{"compound": "AlN", "system": "Ga–Hf defect pair (Ga_Al–Hf_Al), charge 0, spin 1/2, about C1 symmetry, nucleus: Al with 4 N at 1.90 to 1.92 Å, 2.98 Å from the atom with the most spin", "method": "PBEsol on HSE06 geometries", "remark": "the isotropic part lacks core polarization", "isotropic ²⁷Al hyperfine coupling a [MHz]": 20.2, "axial ²⁷Al hyperfine coupling b (A∥ = a + 2b) [MHz]": 6.91}